First-principles data

Calculations on Mg2Ag3 (#139) with DFT (r2SCAN) yield a mean Bader charge (Mg) of 1.56 e and a mean Bader charge (Ag) of -1.04 e.
Calculations on LiGeTaO5 (#14) with DFT (r2SCAN) yield a mean Bader charge (Li) of 0.91 e, a mean Bader charge (Ge) of 2.52 e, a mean Bader charge (Ta) of 3.11 e and a mean Bader charge (O) of -1.31 e.
With r2SCAN+U+rVV10, we obtain for TlCdMnCl5 (#15) an electron mass (at 8° from c) of 0.86 m_e, an electron mass (at 8° from the normal to the bc plane) of 3.0 m_e and an electron mass (along b) of 4.6 m_e.
Calculations on CrSn3Se6 (#146) with r2SCAN+rVV10 yield a states at the Fermi level per eV per atom of its element (Cr 3d) of 0.31, a states at the Fermi level per eV per atom of its element (Sn 5s) of 0.23, a states at the Fermi level per eV per atom of its element (Sn 5p) of 0.060 and a states at the Fermi level per eV per atom of its element (Se 4p) of 0.34.